DFT results

Compound, Space group, Method, Remark, Energy of mixing from HfTa2Si2 and HfTa2Ge2 in the P4/mbm structure [meV/atom]
Hf2Ta4Si3Ge, Amm2, AM05, doubtful: it includes the strain energy of another functional's geometry, -0.268